DFT results

Within PBEsol, β-quartz O₂Si is found to have an energy relative to the C2221 structure of 6.49 meV/atom.